Calculated properties

Formula	System	Method	Remark	Activation energy from the adsorbed state [eV]	Transition-state energy relative to the separated reactants [eV]
hydroxylated monoclinic HfO2(-111) surface with 2.3 terminal and 2.3 bridging OH groups per nm²	reaction Ru(tmm)(CO)3 → RuC7H6O3* (in which the surface's O-H bond parts; Ru(tmm)(CO)3 = tricarbonyl(trimethylenemethane)ruthenium), simulation cell cross-section 1.31 nm²	r2SCAN+rVV10	this method missed its lab check on barriers	0.66	-0.29